First-principles data

HSE06-D3(BJ)//r2SCAN+rVV10 with a CCSD(T) cluster correction predicts that the etch step (*O)3Si(OH) + HF(g) + H2O(g) → (*O)2SiF(OH) + *OH + H2O(g) (HF breaking the Si-O back bond, with H2O as the proton's relay) on noncrystalline SiO2 with a mixed termination of Me3SiO (2.1 per nm²) and OH (2.1 per nm²) (Si center with Si-O distances of 1.60, 1.61, 1.62 and 1.65 Å before reaction, 1.61 Å bond cleaved, 1.45 nm² simulation cell) (remark: r2SCAN+rVV10 missed its lab check on barriers; a higher saddle may lie on the way; a lower path may exist; one patch of a glass that a learned potential made; one site of one small amorphous model) has an activation barrier relative to the adsorbed reactants of 1.55 eV and a transition-state energy relative to the separated reactants of 0.55 eV.